Hf3TiN (hafnium titanium nitride) (C2/m, no. 12), (010) surface plane | DFT-r2SCAN | surface energy: 1.83 J/m2
Hf4Re3Al (Pmmm), (011) surface | DFT-r2SCAN | surface energy: 2.66 J/m2
Ba4BiS2 (barium bismuth sulfide) (Cmcm, no. 63), (011) surface plane | r²SCAN+rVV10 | surface energy: 0.54 J/m2
Sc4Sb3Se (Cmmm, no. 65), (010) surface plane | r²SCAN+rVV10 | surface energy: 0.72 J/m2
Bi4SnS7 (bismuth tin sulfide) (P-3m1, no. 164), (10-10) surface plane | r²SCAN+rVV10 (remark: perhaps lowered by a distortion) | surface energy: 0.37 J/m2
Ca16Ge15SiO48 (P-1), (112) surface | DFT-r2SCAN | surface energy: 1.34 J/m2
Nb3Sb2Te5 (P42/mnm, no. 136), (111) surface plane | DFT-r2SCAN | surface energy: 0.86 J/m2
P4O6 (P21/m), (10-1) surface | r²SCAN+rVV10 | surface energy: 0.12 J/m2
La2Cu9In3 intermetallic (Pnnm, no. 58), (110) surface plane | DFT-r2SCAN | surface energy: 1.24 J/m2
Cu6TaNbS8 (P-4m2), (110) surface | DFT-r2SCAN | surface energy: 0.49 J/m2
Sr2ZnP2 (strontium zinc phosphide) (Cmc21, no. 36), (011) surface plane | r²SCAN+rVV10 (remark: may be polar) | surface energy: 0.91 J/m2
rock-salt scandium arsenide, (100) surface plane | DFT-r2SCAN | surface energy: 0.74 J/m2
Ru2Be2Ga intermetallic (P4/mbm, no. 127), (100) surface plane | DFT-r2SCAN | surface energy: 2.50 J/m2
Ca16CuSi7O32 (P1, no. 1), (111) surface plane | DFT-r2SCAN (remark: may be polar) | surface energy: 1.04 J/m2
ZrTaOs intermetallic (Imma, no. 74), (121) surface plane | DFT-r2SCAN | surface energy: 2.72 J/m2
YCu9Sn2 intermetallic (P4/mbm, no. 127), (001) surface plane | DFT-r2SCAN | surface energy: 1.31 J/m2
Hf3ZrN (hafnium zirconium nitride) (Cm, no. 8), (11-1) surface plane | DFT-r2SCAN | surface energy: 2.11 J/m2
ThFeIr2 intermetallic (P4/mmm, no. 123), (111) surface plane | DFT-r2SCAN | surface energy: 1.40 J/m2
SnSi26C27 (F-43m, no. 216), (110) surface plane | DFT-r2SCAN (remark: may be polar) | surface energy: 3.07 J/m2
ordered Hg0.125Zn0.875SnAs2 (I-4, no. 82), (105) surface plane | DFT-r2SCAN | surface energy: 0.72 J/m2
ZrCuSn intermetallic (Pnma, no. 62), (101) surface plane | DFT-r2SCAN | surface energy: 1.42 J/m2
Th (Fm-3m), (110) surface | DFT-r2SCAN | surface energy: 1.31 J/m2
YMg5Pd6 intermetallic (Cmmm, no. 65), (20-1) surface plane | DFT-r2SCAN | surface energy: 1.11 J/m2
Y5Pt2Bi intermetallic (I4/mcm, no. 140), (001) surface plane | DFT-r2SCAN | surface energy: 0.78 J/m2
Cu2TiTe3 (copper titanium telluride) (C2/m, no. 12), (20-1) surface plane | DFT-r2SCAN | surface energy: 0.13 J/m2
ordered Mg0.5Cd0.5Se (P-4m2, no. 115), (113) surface plane | DFT-r2SCAN | surface energy: 0.58 J/m2
Sc2BiSe (scandium bismuth selenide) (P63/mmc, no. 194), (10-11) surface plane | r²SCAN+rVV10 | surface energy: 0.98 J/m2
Sr3Mg16 (P63/mmc), (11-22) surface | DFT-r2SCAN | surface energy: 0.75 J/m2
arsenopyrite (iron sulfarsenide), (100) surface plane, NM calculation | r²SCAN+rVV10 | surface energy: 1.55 J/m2
alpha-aluminium oxide, (11-23) surface plane | DFT-r2SCAN | surface energy: 2.16 J/m2; vs experimental value: Al2O3 (R-3c): mean surface energy = 1 J/m² (from equilibrium with liquid nickel, sessile drop)
HfZr3O (hafnium zirconium oxide) (R3, no. 146), (2-1-16) surface plane | r²SCAN+rVV10 | surface energy: 2.13 J/m2
LuFe2Co (R-3m), (02-21) surface | DFT-r2SCAN | surface energy: 1.97 J/m2